Computed values

Task: estimate the DFT (LDA) result for PbCd₃S₄ (I4̄2m, no. 121).
Answer: electron effective mass 0.62 m0

Q: What does MACE-MPA-0 (machine-learned potential) give for Pb₄S₂SeTe (I4̄2m, no. 121) (remark: without LO-TO splitting)?
A: The highest optical phonon frequency at Γ is 189 cm^-1.

Q: What does DFT-r2SCAN give for ScSbO4 (Cmmm) (-1% biaxial strain in the (010) plane)?
A: The E_strained − E_unstrained is 4.856 meV per atom and the average in-plane stress (tensile positive) is -6.255 GPa.

Task: estimate the HISS result for K₂InH₅ (P4/mmm, no. 123).
Answer: electron effective mass 0.41 m0

Measurements on AgZn3InS5 (phase not stated) at ambient pressure find a refractive index of 2.43 (at 639 nm, along c, 298 K).
Q: What does DFT-r2SCAN give for AgZn₃InS₅ (P1, no. 1) (at a pressure of 2 GPa)?
A: The frequency of the lowest Γ-point optical mode (negative values denote imaginary frequencies) is 43.06 cm^-1, the mean electronic dielectric constant ε∞ is 5.793 and the long-wavelength index of refraction (isotropic average) is 2.407.

Task: estimate the PET-OMat-S (machine-learned potential) result for HfTiCu₄Al₂ (P6̄m2, no. 187).
Answer: GH 69.82 GPa, aggregate Young's modulus Y (VRH) 177.6 GPa, single-crystal elastic constant C11 224.9 GPa, single-crystal elastic constant C12 97.26 GPa, single-crystal elastic constant C13 68.91 GPa and single-crystal elastic constant C33 247.4 GPa

Q: What does DFT-r2SCAN give for Ru₃As₇P₅ (P1, no. 1)?
A: The electron effective mass is 0.40 m0.

Task: estimate the DFT-PBEsol result for AlB5N6 (P3m1) (+2.25% biaxial strain in the (0001) plane).
Answer: frequency of the lowest Γ-point optical mode (negative values denote imaginary frequencies) 156.1 cm^-1, κl,avg (300 K) 148.9 W/m·K, phonon thermal conductivity κph in the plane normal to c at 300 K 189.8 W/m·K and directionally averaged lattice thermal conductivity at 300 K without isotope scattering 176.8 W/m·K

Task: estimate the DFT-r2SCAN result for CaRu₂Al₃ (P4/mmm, no. 123).
Answer: volume 16.4 A^3/atom

Task: estimate the rVV10 result for YClBr₂ (C2/m, no. 12) ((001) in-plane biaxial strain of +0.75%).
Answer: E_strained − E_unstrained 0.345 meV per atom and average in-plane stress (tensile positive) 0.276 GPa

Q: What does r²SCAN-L give for W₂InGaO₈ (Imm2, no. 44)?
A: The density of electronic states g(E) within roughly 0.4 eV on either side of the Fermi level is 0.455 states/eV per atom.

Q: What does PET-MAD-S 1.6 (machine-learned potential) give for AuCuGa₂O₄ (P6̄m2, no. 187)?
A: The single-crystal elastic constant C44 is 32.72 GPa, the ν_VRH is 0.334, the vL (polycrystal) is 5.445 km s⁻¹, the polycrystalline shear wave velocity is 2.719 km s⁻¹ and the Debye temperature from elastic constants is 402.5 K.

Task: estimate the BLYP result for PdTl2Cl6 (Fm-3m).
Answer: bulk modulus 14 GPa

Task: estimate the DFT-PBEsol result for Mg₄N₂BrI (R3̄m, no. 166).
Answer: frequency of the lowest Γ-point optical mode (negative values denote imaginary frequencies) 45.22 cm^-1

Task: estimate the DFT-PBEsol result for PdSn₂ (Fm3̄m, no. 225).
Answer: density of electronic states g(E) within roughly 0.2 eV on either side of the Fermi level 0.389 states/eV per atom, average Fermi velocity 9.598 10⁵ m/s, GH 22.65 GPa, aggregate Young's modulus Y (VRH) 62.85 GPa, single-crystal elastic constant C11 126.9 GPa and single-crystal elastic constant C12 75.99 GPa

Task: estimate the MACE-MPA-0 (machine-learned potential) result for AgSb3O6 (P2/m) (on the lattice of AgBi3O6).
Answer: frequency of the lowest Γ-point optical mode (negative values denote imaginary frequencies) -161.2 cm^-1